Computed values

Compound	Space group	Case	Functional	Remark	Result
BaCu2AlS4	I-42m	-	DFT-HSE06	-	calculated band-gap energy 0.00 eV
SnTaSbO6	C2	-	DFT-HSE06	-	calculated band-gap energy 2.19 eV
PbMg3SeTe3	P3m1	in the HgMg3SeTe3 lattice	DFT-r2SCAN	-	calculated band-gap energy 1.72 eV
L12 TaCo3	-	-	DFT-HSE06	without LO-TO splitting	highest optical phonon frequency at Γ 308 cm^-1